[r2SCAN ΔSCF on HSE06 geometries] a-HfO2-coated a-InGaZnO4, O atom (bonded to 1 Ga at 1.85 Å and 2 In at 2.12 to 2.20 Å; 4.6 Å from the defect's centre; 4.6 Å into the amorphous InGaZnO4 from the interface) at an O vacancy (charge 0; 0.9 Å into the amorphous InGaZnO4 from the interface) in a stack (remark: atoms' shifts narrowly missed their lab check; one small model of the interface): O 1s core-level shift with respect to the mean binding energy in the interior of a-InGaZnO4 without the defect = -0.08 eV